r²SCAN run on La5Ru2 [P-1] finished: lattice parameter along the a axis = 6.857 Å, lattice parameter b = 7.300 Å, c lattice constant = 9.109 Å